DFT results

We ran HSE06-D3(BJ)//r2SCAN+rVV10 with a ωB97M-V cluster correction on the etch step (*O)3SiF + HF(g) + iPrOH(g) → (*O)2SiF2 + *OH + CH3(CH(CH3)(OH))(g) (HF breaking the Si-O back bond, with iPrOH as the proton's relay) on hydroxylated α-cristobalite SiO2(101) (4.9 OH/nm², single silanols) (lateral cell size: 1.63 nm²) (remark: r2SCAN+rVV10 missed its lab check on barriers; a better way to the gas may need less; a higher saddle may lie on the way; a lower path may exist) and found that its overall barrier height (greatest energy of any state above any preceding one, desorption steps included) is 1.52 eV.
We ran r²SCAN on the 24 Ga atoms in low-density a-InGaZnO4 model with ρ = 4.75 g·cm⁻³ (pristine structure from quench run 3) (remark: such values missed their lab check; a learned potential made the glass) and found that its mean absolute ⁷¹Ga NQCC (C_Q) over all Ga nuclei is 16.2 MHz and its ⟨abs(C_Q)⟩ of ⁷¹Ga over the 23 sites with 4 Ga–O bonds each is 16.3 MHz.